| formula | space group | theory | result |
|---|---|---|---|
| ordered ZnSe<sub>0.5</sub>S<sub>0.5</sub> | P-4m2, #115 | the study of doping limits (r2SCAN+rVV10, against HSE06's band edges) | n-type doping limit below the CBM 0.05 eV; p-type pinning level E<sub>pin</sub> − E<sub>VBM</sub> -0.45 eV |
| c-boron arsenide | - | the study of doping limits (r2SCAN, against HSE06's band edges) | n-type doping limit below the CBM -0.20 eV; p-type pinning level E<sub>pin</sub> − E<sub>VBM</sub> -0.98 eV |
| Bi<sub>4</sub>GeTe<sub>7</sub> | P-3m1, #164 | the study of doping limits (r2SCAN+rVV10, against HSE06's band edges) | n-type doping limit below the CBM 0.52 eV; p-type pinning level E<sub>pin</sub> − E<sub>VBM</sub> 0.37 eV |
| CaY2Te4 | P2/m | the study of doping limits (r2SCAN, against HSE06's band edges) | n-type doping limit below the CBM -0.467 eV; p-type pinning level E<sub>pin</sub> − E<sub>VBM</sub> 0.35 eV |
| sulvanite Cu3NbTe4 | P-43m | the study of doping limits (r2SCAN+rVV10, against HSE06's band edges) | n-type doping limit below the CBM 0.01 eV; p-type pinning level E<sub>pin</sub> − E<sub>VBM</sub> -0.19 eV |
| Ca<sub>4</sub>TiN<sub>4</sub> | P-1, #2 | the study of doping limits (r2SCAN, against HSE06's band edges) | n-type doping limit below the CBM -0.75 eV; p-type pinning level E<sub>pin</sub> − E<sub>VBM</sub> 0.48 eV; min(n-type doping limit below CBM, p-type doping limit above VBM) -0.75 eV |
| Sb<sub>2</sub>AsS<sub>2</sub> | C2/m, #12 | the study of doping limits (r2SCAN+rVV10, against HSE06's band edges) | n-type doping limit below the CBM 0.05 eV; p-type pinning level E<sub>pin</sub> − E<sub>VBM</sub> -0.30 eV |
| La<sub>3</sub>CuSnS<sub>7</sub> | P6<sub>3</sub>, #173 | the study of doping limits (r2SCAN, against HSE06's band edges) | n-type doping limit below the CBM 0.79 eV; p-type pinning level E<sub>pin</sub> − E<sub>VBM</sub> 0.21 eV; larger of the n-type and p-type doping limits 0.79 eV |